Simulation summary

When Si-site Ge complexed with interstitial Li in α-quartz SiO2 (charge 0, spin 1/2, about C1 symmetry, nucleus: Li with 4 O at 1.83 to 2.00 Å and 1 Si at 2.58 Å, part of the defect, 2.75 Å from the atom with the most spin) is calculated with DD-PBE0 on HSE06 geometries (remark: this charge is never the stable one), the ⁷Li Fermi contact coupling A_iso is 0.02 MHz, the lithium-7 axial hyperfine parameter (A∥ − a_iso)/2 is 1.09 MHz, the ⁷Li quadrupolar coupling constant CQ is -0.15 MHz and the net spin within the atom's Voronoi cell is 0.002 electrons. We ran RPBE//r²SCAN+rVV10 on initially bare tetragonal SrTiO3(001), TiO2-ended, after replacing 0.8 O per nm² by 2 Br each (1.21 nm² cell) and found that its vacuum potential energy step change from the unmodified surface, relative to the deep-slab potential is 0.88 eV. When the aqueous cleavage of the Si-N bond of Si(CH3)2(NH2)-NHSiH3 (a cluster model of SiCN) by water (helped by NH3) (3 further explicit waters, etchant at 1 mol/L, associative path) is calculated with LC-ωPBE-D3(BJ)/SMD//B3LYP-D4 (remark: this method missed its lab check; the change with temperature is unreliable; ωB97M-V's Si-N barriers are far below those from measured etch rates), the decadic logarithm of the Eyring–Polanyi rate per bond in s⁻¹ at 80 °C with etchant at 1 mol dm⁻³ is -1.1. We ran r²SCAN+rVV10 on Ce-doped polar orthorhombic Hf0.5Zr0.5O2 (Pca2₁) with Ce on 12.5% of cation sites ((111) film at -2% biaxial strain, one quasi-random Hf14Zr14Ce4O64 cell, uniform polarization reversal with oxygen crossing the cation planes, through Pbcm) and found that its transition-state cell volume normalized per cation site is 33.19 Å³ and its calculated energy band gap (at the transition state) is 2.34 eV. When a 6-atom Fe cluster on bare β-Si3N4(0001) (unreacted with the surface) is calculated with PBEsol (remark: the same calculation in r2SCAN+rVV10 missed its lab check; its magnetic state differs between methods; the surface is metastable, as it has a lower form; the flat form isn't level), the flat-lying to heaped or upright conversion energy is 0.79 eV. We ran PBE0-D3(BJ)//ωB97X-D3(BJ) on the reactant complex of the gas-phase insertion Nb(CH3)3Cl2 + SiF2 → Nb(SiClF2)(CH3)3Cl (singlet) (remark: not checked against measurements) and found that its H_rel (298 K, separated reactants as zero) is -20.6 kJ mol⁻¹. We ran r²SCAN ΔSCF on r²SCAN+rVV10 geometries on a C atom (bonded to 3 H and N; C-N 1.46 Å; one of 2 alike) of intact adsorbed SiMe2(NMe2)2 on clean monoclinic HfO2(001) surface (coverage 0.95 per nm²) (remark: its lab check passed, but had no case like this; the surface is metastable, as it has a lower form; a bond of the surface opens) and found that its C 1s binding energy (referenced to the vacuum level of the adsorbate-free surface, calibrated to one measured line) is 291.26 eV. We ran r²SCAN+rVV10 on the removal of one surface atom as WI4(g) on initially bare W(110), after adsorbing 10.6 I per nm² (0.85 nm² cell) (remark: not checked against measurements; a rebuilt layer, which a real surface needn't reach; an upper bound) and found that its energy of removal at the most favourable site found, using surface ligands where any are needed is 0.75 eV. When the reaction Si-N + HCl → Si-Cl + H-N of one molecule with one Si-N bond in vitreous Si4O5N2 (at one 1.62 Å bond picked for a low transition state, with the attacked Si bonded to 4 N, and the leaving N to 2 Si at an angle of 142° to the bond) is calculated with PBE0-D3(BJ) on r²SCAN+rVV10 geometries (remark: not checked against measurements; a learned potential made the glass), the energy of the unreacted molecule adjacent to the bond vs. the isolated molecule and guest-free glass is -0.43 eV. When the second intermediate in the aqueous cleavage of the Si-O bond of Si(OSiH3)2F-OSiH3 (a cluster model of SiO2) by NH2OH (by its O) (3 further explicit waters, etchant at 1 mol/L, associative path; at this point: adduct) is calculated with ωB97M-V/SMD//B3LYP-D4, the Si–O(leaving group) Wiberg bond index is 0.37, the IAO atomic charge at the Si centre is 1.91 e and the IAO partial charge of the leaving oxygen atom is -0.85 e. We ran r²SCAN+rVV10 on a two-Hf-backed O dangling-bond trap near the amorphous HfO2/single-layer MoS2 interface (1.5 Å into the amorphous HfO2 from interface 2, total charge 0, reaction: O-H + H′2 → O-H′ + HH′) (remark: one path at one site in one model; may include a change elsewhere in the stack; not checked against measurements) and found that its forward activation energy is 1.91 eV, its ETS − EFS is 1.61 eV and its reaction energy ΔEr (EFS − EIS) is 0.30 eV. When interstitial H in amorphous In-Sn oxide (In:Sn = 5:1) (18 sampled sites that can trap electrons, Fermi level at the conduction band minimum) is calculated with r2SCAN (remark: a learned potential made the glass; not checked against measurements), the percentage of sites whose stable charge state is +1 is 100 %. We ran HISS on In-site Bi in ZB InP (net spin 0 μB at charge +2 and 1 μB at charge +1) (remark: such values missed their lab check) and found that its vertical emission energy for radiative capture of an electron by the defect in charge state +2 is 1.02 eV, its E_opt (vertical), electron photoionization to the conduction band from charge +1 is 1.49 eV, its vertical photoluminescence energy for hole capture at charge +1 is 0.24 eV and its E_abs for hole photoemission to the valence band from q = +2 (vertical) is 0.71 eV. When the gas-phase protolysis Ta(CH3)3Cl2 + HI → Ta(CH3)3ClI + HCl is calculated with transition-state theory with Eckart tunneling on ωB97M-V//ωB97X-D3(BJ) (remark: this method missed its lab check on rates), the log₁₀ of the second-order rate constant (cm³ molecule⁻¹ s⁻¹) in the infinite-pressure limit at 100 °C is -23.6, the log₁₀ of the second-order rate constant (cm³ molecule⁻¹ s⁻¹) in the infinite-pressure limit at 200 °C is -21.4, the log₁₀ of the second-order rate constant (cm³ molecule⁻¹ s⁻¹) in the infinite-pressure limit at 300 °C is -20.0 and the log₁₀ of the second-order rate constant (cm³ molecule⁻¹ s⁻¹) in the infinite-pressure limit at 400 °C is -18.9. We ran RPBE//rev-vdW-DF2 on the reaction Ni(dmap)2* → Ni(CH3N(CH3)CH2C(CH3)O)(dmap)* + H* on Ni(111) (dmap: 1-dimethylamino-2-propoxide) and found that its ETS relative to the gas-phase reactant is 0.85 eV. When the reaction Zr* + 4 F* + 4 H2(g) → Zr vacancy + ZrH4(g) + 4 HF(g) at a top Zr atom (originally bonded to 6 F) on β-ZrF4(-111) slab (1.80 nm² cell) is calculated with ωB97M-V//r²SCAN+rVV10 (remark: r2SCAN+rVV10 missed its lab check on which materials etch), the overall reaction energy, normalized per atom removed is 11.92 eV. When the reaction HCOOH* → CHOH* + O* on Mo(110) precovered with 2.7 CH2CHCH2 per nm² (1.12 nm² cell) is calculated with optB88-vdW//rev-vdW-DF2 (remark: not checked against measurements; an adsorbed state may be short-lived), the energy change of the surface reaction, each species adsorbed on its own is -1.14 eV. We ran DD-PBE0 on HSE06 geometries on Y-site Ge complexed with a vacant Y site in C-type Y2O3 (charge -1, spin 1/2, on the Y site with 6 O at a mean 2.28 Å and the Y site with 6 O at a mean 2.28 Å, about C1 symmetry, nucleus: Y with 6 O at 2.20 to 2.50 Å, 2.22 Å from the atom with the most spin) (remark: this charge is never the stable one; the isotropic part lacks core polarization) and found that its ⁸⁹Y Fermi contact coupling a_iso is 8.44 MHz and its anisotropic ⁸⁹Y hyperfine parameter b (A∥ = a + 2b) is -0.26 MHz. When wurtzite GaN with 4.17% Be and 4.17% Ge on the cation sublattice (stress-free, one quasi-random Ga44Be2Ge2N48 cell, single domain) is calculated with HSE06 (remark: the same calculation in r2SCAN+rVV10 missed its lab check), the piezoelectric strain coefficient d33 is 2.4 pm/V, the piezoelectric strain coefficient d31 is -1.2 pm/V, the piezoelectric strain coefficient d15 is -2.6 pm/V and the effective piezoelectric coefficient d33,f of a clamped film along c is 1.81 pm/V. We ran G0W0@ωB97X-D3(BJ)//ωB97X-D3(BJ) on gaseous Ni(CO)3(NMe3) (name: tricarbonyl(trimethylamine)nickel) (remark: not checked against measurements) and found that its electron binding energy of occupied level 7, numbered downward from the highest with degenerate levels taken together is 14.2 eV, its electron binding energy of occupied level 8, numbered downward from the highest with degenerate levels taken together is 14.7 eV, its electron binding energy of occupied level 9, numbered downward from the highest with degenerate levels taken together is 15.4 eV, its electron binding energy of occupied level 10, numbered downward from the highest with degenerate levels taken together is 16.7 eV, its electron binding energy of occupied level 11, numbered downward from the highest with degenerate levels taken together is 17.1 eV and its electron binding energy of occupied level 12, numbered downward from the highest with degenerate levels taken together is 18.4 eV. We ran DD-r²SCAN on Sn on Ga's site next to a vacancy of In in InGaZnO4 (P2/m) (with its cations ordered, on the In site with 6 O neighbours at a mean 2.19 Å, net spin 2 μB at charge 0 and 1 μB at charge -1) (remark: one charge is never the lowest (negative U); the same atoms are lower as another defect; such values missed their lab check) and found that its spectral width of the emission at T = 0 K (e⁻ capture, initial q = 0) is 0.52 eV. When a surface Co atom (bonded to 9 Co, and to C of the adsorbate; level with the adsorbate-free surface's top heavy atom; one of 3 alike) beside the adsorbed product of the step AlMe3 → AlMe2* + Me* on pristine cobalt (0001) substrate (coverage 1.19 per nm²) is calculated with r²SCAN ΔSCF on r²SCAN+rVV10 geometries (remark: its lab check passed, but had no case like this; its calibration, in a metal, may not carry over; the product may have lower forms; about the mean of a spin-split line), the Co 2p3/2 binding energy (referenced to the Fermi level, calibrated to one measured line) is 778.34 eV. We ran PBEsol on interstitial H at the coincidence interface of tetragonal MoSi2(110) with O-terminated α-quartz SiO2(0001) (one solute atom per 1.59 nm², matched at 9:7 surface cells, rotated by 19°, SiO2 strained by 4.4% and 4%) (remark: the same calculation in r2SCAN missed its lab check; an idealized interface, with no sites tried inside the SiO2; the partner has distorted; the conductor would break within itself first; the fracture surfaces are metastable; the bare oxygen-rich face may have a lower form) and found that its change in ideal work of separation per segregant atom, Rice-Wang thermodynamic model, segregant on the MoSi2 fracture surface (negative if embrittling) is -0.06 eV. When the gas-phase protolysis Ga(C2H5)2(OH) + H2O → Ga(C2H5)(OH)2 + C2H6 is calculated with transition-state theory with Eckart tunneling on PW6B95-D3(BJ)//ωB97X-D3(BJ) (remark: the same calculation in ωB97M-V missed its lab check on rates), the log₁₀ of the second-order rate constant (cm³ molecule⁻¹ s⁻¹) in the infinite-pressure limit at 100 °C is -21.2, the log₁₀ of the second-order rate constant (cm³ molecule⁻¹ s⁻¹) in the infinite-pressure limit at 200 °C is -19.7, the log₁₀ of the second-order rate constant (cm³ molecule⁻¹ s⁻¹) in the infinite-pressure limit at 300 °C is -18.6 and the log₁₀ of the second-order rate constant (cm³ molecule⁻¹ s⁻¹) in the infinite-pressure limit at 400 °C is -17.8. We ran ωB97M-V//ωB97X-D3(BJ) on inelastic electron scattering off gas-phase LaCl3(tetrahydrofuran) yielding the ion pair LaCl2(tetrahydrofuran)⁺ + Cl⁻ (thf: tetrahydrofuran) (remark: not checked against measurements) and found that its 0 K thermochemical threshold energy is 6.92 eV. We ran ωB97M-V/SMD//B3LYP-D4 on H3PO4-assisted hydrolysis of the Ge–Si bond in the SiGe cluster model Ge(OH)3-SiH3 in aqueous solution (3 further explicit waters, etchant at 1 mol/L, direct path with no adduct) (remark: this method missed its lab check) and found that its relative Gibbs energy of the pre-reactive complex (25 °C, separated reactants as zero) is 17.7 kJ mol⁻¹, its ΔG‡ relative to separated reactants (Ge–O forming, Ge–Si breaking, 3 H transfers, 25 °C) is 182.1 kJ mol⁻¹ and its ΔGPC relative to isolated reactants (T = 25 °C) is -5.2 kJ mol⁻¹. We ran HSE06 on Al-site Hf complexed with Al-site Y in wurtzite AlN (P63mc) (charge 0, spin 1/2, about C1 symmetry, nucleus: Hf with 4 N at 2.02 to 2.10 Å, part of the defect and with the most spin) (remark: hardly checked against measurements for such a metal; the orbital term is left out, and may be large; the isotropic part lacks core polarization) and found that its Hf-177 isotropic HFCC is 105 MHz and its ¹⁷⁷Hf anisotropic hyperfine parameter b (A∥ = a + 2b) is 25.1 MHz. When the F interstitial at the coincidence-lattice interface between Si-terminated CoSi2(111) and Ti(0001) (one solute atom per 0.86 nm², matched at 7:12 surface cells, rotated by 10.9°, Ti strained by -2.2% and -2.2%) is calculated with r2SCAN (remark: not checked against measurements; an idealized interface, with no sites tried inside the Ti; the partner has distorted; the fracture surfaces are metastable; the host has moments that may be an artifact; the interface was relaxed in a higher electronic state; the conductor would break within itself first), the free-surface segregation energy from its most stable form, which pushes one Co off its site into an interstice, in bulk CoSi2 (negative if bound) (solute on the Ti fracture surface) is -4.96 eV. We ran r²SCAN+rVV10 on rev-vdW-DF2 geometries on an ordered monolayer of the phosphonic acid C12H11O3P (R-PO(OH)2 → RPO3H* + ½ H2, R = biphenyl-4-yl) on bare Ag(111) (3.97 molecules per nm², 2 per cell) (remark: not checked against measurements) and found that its SAM formation energy per molecule vs the unfunctionalized surface and gas-phase precursor (negative if exothermic) is -2.05 eV and its surface work function prior to functionalisation is 4.55 eV. We ran r²SCAN+rVV10 on the reaction NH3(g) + C2H5* → NH2* + C2H6(g) (exchange with a surface group; the molecule's H atom bonds to the surface group's C atom, and the rest of the molecule stays on the surface) at a surface Ga atom on otherwise clean GaN(10-10) surface (a neighbouring N bears H, 1.32 nm² cell) (remark: not checked against measurements) and found that its Ea (relative to the adsorbed state) is 1.63 eV, its TS energy vs. separated reactants is -0.06 eV and its ΔE‡_rev (adsorbed products) is 0.23 eV. We ran r2SCAN on a PKA on the Ga sublattice of GaSb (F-43m) (bonded to 4 Sb, 144-atom cell at 0 K, kicked about 3° off [-1-1-1], 68° from pointing at a bonded neighbour, on a line that passes 2.3 Å from the Sb atom 4.5 Å ahead, one trajectory after a recoil of 6.31 eV) (remark: not checked against measurements) and found that its excess energy of the relaxed damaged cell over the undamaged cell is 4.08 eV. We ran r2SCAN on an O atom (bonded to 3 In and 1 Zn at 2.08 to 2.36 Å) in amorphous InZnO_x (In/Zn = 2/1) (defect-free, quenched sample 5) (remark: such values missed their lab check; a learned potential made the glass) and found that its ¹⁷O NMR quadrupolar coupling parameter C_Q is 3.17 MHz and its asymmetry parameter η of the electric field gradient tensor is 0.85.